Simulation summary

At the r2SCAN+D3(BJ) level, Ti4N4At3Br (space group Fmm2) (on the lattice of Hf4N4At3Br) shows a mean NN distance of 2.339 Å and an average nearest-neighbor distance at the 4-coordinate Ti site of 2.067 Å. According to MACE-MPA-0 (machine-learned potential), monoclinic Li2Mg2TlGaO6 (space group C2) (-0.75% (001) biaxial strain) has a strain energy Es of 0.920 meV/atom and an average in-plane stress (tensile positive) of -1.936 GPa.